Relaxed structures from a DFT study of the aqueous cleavage of the Si-N bond of Si(NH2)3-NH2 (a cluster model of silicon nitride) by acid hydrolysis with H3O⁺; 6 further explicit waters

They can include metastable forms and fragments. Learned potentials proposed many of the starting structures.

The reactants' complex (23 H, 4 N, 7 O and 1 Si atoms, charge +1, singlet), relaxed in B3LYP-D4 in a continuum of water:
35
pbc="F F F"
N -1.699 -0.119 -0.873
Si -0.836 -1.732 -0.788
N -0.787 -2.48 -2.3
N -1.773 -2.543 0.396
N 0.767 -1.337 -0.334
O 0.9 2.307 1.923
O -0.565 1.475 -2.953
O -1.669 1.281 1.562
O -1.287 -1.142 2.909
O 1.338 -0.332 2.499
O 1.849 0.73 -1.904
O 2.277 2.922 -0.325
H -2.699 -0.237 -1.082
H -1.317 0.494 -1.631
H -0.189 -2.151 -3.055
H -1.564 -3.039 -2.645
H -2.791 -2.498 0.32
H -1.503 -3.501 0.627
H 1.456 -2.069 -0.514
H 0.929 -0.966 0.61
H 2.565 0.37 -2.45
H 1.033 3.01 2.576
H 1.422 2.574 1.12
H 0.366 1.294 -2.68
H -0.688 2.427 -2.821
H -1.655 0.435 0.024
H -0.791 1.71 1.674
H -1.466 -1.673 2.097
H -1.621 0.479 2.135
H 1.274 0.647 2.381
H -0.32 -0.96 2.871
H 2.118 -0.485 3.052
H 1.504 -0.032 -1.361
H 2.196 2.126 -0.908
H 3.226 3.014 -0.152

The products' complex (23 H, 4 N, 7 O and 1 Si atoms, charge +1, singlet), relaxed in B3LYP-D4 in a continuum of water:
35
pbc="F F F"
N -3.368 -0.315 0.606
Si -1.391 -0.223 0.696
N 0.57 -0.211 0.72
N -1.384 -1.191 -0.996
N 3.505 -0.677 -1.211
O -1.431 1.22 -0.289
O 0.239 1.509 -2.455
O 0.578 0.045 3.945
O -1.453 0.607 2.225
O 2.092 2.156 -0.514
O -1.369 -1.773 1.462
O 1.14 -1.12 -2.461
H -3.728 -1.231 0.323
H -3.76 -0.13 1.534
H 0.995 -0.989 0.209
H 0.893 -0.302 1.689
H -2.028 -0.773 -1.675
H -1.675 -2.164 -0.867
H -1.229 2.043 0.176
H 4.339 -0.729 -1.801
H -3.772 0.38 -0.029
H -0.438 1.415 -1.741
H 0.998 0.651 0.349
H 1.277 -1.656 -3.256
H 1.475 2.029 -1.276
H -0.198 0.321 3.396
H 3.686 -1.266 -0.395
H -1.698 1.542 2.216
H -0.465 -1.22 -1.474
H 1.897 3.045 -0.182
H 3.433 0.287 -0.875
H 1.048 0.869 4.143
H -1.387 -1.721 2.427
H 2.051 -1.018 -2.023
H 0.559 0.589 -2.595

An intermediate (23 H, 4 N, 7 O and 1 Si atoms, charge +1, singlet), relaxed in B3LYP-D4 in a continuum of water:
35
pbc="F F F"
N -1.619 1.76 -1.414
Si -0.317 0.309 -1.061
N 0.862 1.115 -2.06
N 0.959 -1.12 -0.675
N -1.48 -0.864 -1.61
O -2.805 0.74 1.873
O 1.011 -0.372 2.54
O -2.67 -1.865 0.802
O -0.396 0.788 0.533
O 3.207 0.065 0.907
O 2.561 2.46 -0.237
O -0.198 -2.686 1.602
H -2.49 1.618 -0.892
H -1.881 1.856 -2.401
H 1.585 0.546 -2.5
H 1.957 2.061 -0.921
H 0.583 -1.806 0
H 1.223 -1.647 -1.514
H -2.625 0.859 2.818
H -0.197 -3.601 1.919
H -1.254 2.669 -1.114
H -1.931 0.855 1.429
H 0.544 1.807 -2.737
H 0.682 -1.278 2.349
H 1.892 -0.311 2.106
H -1.143 -2.465 1.391
H -2.261 -0.56 -2.188
H 0.154 0.359 1.239
H 3.258 2.904 -0.742
H 1.836 -0.77 -0.258
H 3.1 0.976 0.532
H -1.141 -1.757 -1.966
H 4.159 -0.074 1.015
H -2.839 -1.036 1.303
H -2.325 -1.534 -0.066

An intermediate (23 H, 4 N, 7 O and 1 Si atoms, charge +1, singlet), relaxed in B3LYP-D4 in a continuum of water:
35
pbc="F F F"
N 1.005 0.681 -0.618
Si 0.207 -0.523 0.356
N 1.039 -1.949 0.914
N -0.319 -1.47 -1.297
N 0.725 0.448 1.969
O -2.264 2.332 1.137
O 3.663 0.566 2.04
O 3.744 -1.515 0.23
O -1.03 2.526 -1.388
O -3.475 -0.939 -0.815
O -2.136 0.444 -2.736
O -1.384 -0.263 0.786
H 1.313 0.427 -1.555
H 1.73 1.252 -0.186
H 0.785 -2.852 0.516
H 1.177 -2.067 1.917
H -0.911 -2.285 -1.11
H -0.856 -0.866 -1.941
H 0.355 1.404 1.963
H 1.754 0.525 2.08
H -1.997 1.383 1.102
H -3.232 2.319 1.187
H 0.356 0.011 2.819
H 3.802 -0.149 1.372
H 4.004 1.37 1.621
H 2.796 -1.752 0.429
H 4.265 -2.274 0.533
H -0.273 1.946 -1.111
H -1.558 2.609 -0.564
H -4.273 -0.489 -0.5
H -3.162 -0.408 -1.587
H -1.795 1.282 -2.324
H -2.417 0.673 -3.634
H 0.491 -1.818 -1.821
H -2.128 -0.579 0.215

An intermediate (23 H, 4 N, 7 O and 1 Si atoms, charge +1, singlet), relaxed in B3LYP-D4 in a continuum of water:
35
pbc="F F F"
N 0.99 0.782 1.161
Si -0.53 1.476 0.583
N -1.876 0.349 0.396
N -0.792 3.183 0.523
N -1.079 1.564 2.579
O 2.266 0.201 -2.061
O -0.399 -2.706 -1.695
O -0.049 1.324 -1.121
O -1.066 -0.504 -2.853
O 1.292 -1.918 1.508
O -1.283 -2.324 0.64
O 2.062 -2.352 -1.106
H 1.305 1.095 2.079
H 1.767 0.915 0.515
H -2.262 0.322 -0.547
H -2.656 0.442 1.044
H -0.486 3.748 -0.264
H -0.954 3.759 1.343
H -0.454 2.152 3.138
H -1.075 0.638 3.018
H -0.422 -2.339 1.117
H 1.459 0.65 -1.7
H 3.015 0.725 -1.74
H 0.618 -2.611 -1.519
H -0.826 -2.598 -0.743
H -0.157 2.13 -1.646
H -0.668 -1.863 -2.211
H -0.697 0.185 -2.237
H -0.616 -0.363 -3.7
H 1.772 -2.061 2.337
H -2.022 1.943 2.709
H 1.16 -0.918 1.425
H -1.502 -1.339 0.59
H 1.944 -2.255 -0.13
H 2.221 -1.43 -1.433

An intermediate (23 H, 4 N, 7 O and 1 Si atoms, charge +1, singlet), relaxed in B3LYP-D4 in a continuum of water:
35
pbc="F F F"
N -0.282 -0.339 1.713
Si 0.108 -0.262 0.016
N 1.498 0.642 -0.528
N -0.937 -1.034 -1.152
N 1.186 -1.889 0.17
O -3.29 -1.653 0.267
O 1.907 0.68 3.144
O -0.913 1.333 -0.108
O -3.393 1.04 0.661
O -0.931 2.44 -2.479
O 3.35 -1.409 2.083
O 1.268 1.051 -3.291
H -0.319 -1.26 2.149
H -1.079 0.203 2.043
H 2.423 0.261 -0.336
H 1.508 1.636 -0.301
H -1.401 -0.43 -1.829
H -0.597 -1.864 -1.637
H 0.635 -2.702 0.464
H 1.622 -2.148 -0.721
H 1.961 -1.784 0.855
H -2.453 -1.541 -0.266
H -3.945 -2.002 -0.356
H 1.099 0.393 2.63
H 2.147 1.543 2.774
H -1.875 1.264 0.202
H -0.923 1.806 -1.003
H -3.528 1.246 1.599
H -3.49 0.054 0.587
H -0.729 3.389 -2.482
H -0.149 2.001 -2.905
H 2.943 -0.606 2.492
H 4.134 -1.084 1.616
H 1.41 0.803 -2.334
H 1.034 0.223 -3.737
